{"formula": "CaO4V2", "sg": "C222_1", "xc": "r2SCAN+U", "electron effective mass m* [m₀]": 19.00}